Calculated properties

Q: What does HSE06 with spin-orbit coupling give for Bi2As2S3 (R-3m)?
A: The signed inversion gap at the HSE06 level (positive if normal, negative if inverted) is -1.23 eV, the Eg (HSE06+SOC) is 0.19 eV and the topological energy gap from the HSE06 hybrid functional is 0.00 eV.

Task: estimate the HSE06 with spin-orbit coupling result for LiAuS (Fddd).
Answer: signed inversion gap at the HSE06 level (positive if normal, negative if inverted) 1.85 eV, Eg (HSE06+SOC) 1.85 eV and topological energy gap from the HSE06 hybrid functional 0.00 eV

Q: What does HSE06 with spin-orbit coupling give for Sn₂S (No. 63)?
A: The signed inversion gap at the HSE06 level (positive if normal, negative if inverted) is 0.12 eV, the Eg (HSE06+SOC) is 0.00 eV and the topological energy gap from the HSE06 hybrid functional is 0.00 eV.

Task: estimate the HSE06 with spin-orbit coupling result for Zn₂SiTe₄ (No. 121).
Answer: signed inversion gap at the HSE06 level (positive if normal, negative if inverted) 2.05 eV, Eg (HSE06+SOC) 1.53 eV and topological energy gap from the HSE06 hybrid functional 0.00 eV

Q: What does HSE06 with spin-orbit coupling give for SrTlI₃ (No. 63)?
A: The signed inversion gap at the HSE06 level (positive if normal, negative if inverted) is 3.84 eV, the Eg (HSE06+SOC) is 3.70 eV and the topological energy gap from the HSE06 hybrid functional is 0.00 eV.

Q: What does HSE06 with spin-orbit coupling give for TlSrBr3 (Cmcm)?
A: The signed inversion gap at the HSE06 level (positive if normal, negative if inverted) is 4.45 eV, the Eg (HSE06+SOC) is 4.25 eV and the topological energy gap from the HSE06 hybrid functional is 0.00 eV.

Q: What does HSE06 with spin-orbit coupling, spins along c give for zinc-blende AlP?
A: The signed inversion gap at the HSE06 level (positive if normal, negative if inverted) is 4.10 eV and the Eg (HSE06+SOC) is 2.27 eV.

Q: What does HSE06 with spin-orbit coupling give for SrO (No. 221)?
A: The signed inversion gap at the HSE06 level (positive if normal, negative if inverted) is 4.36 eV, the Eg (HSE06+SOC) is 4.33 eV and the topological energy gap from the HSE06 hybrid functional is 0.00 eV.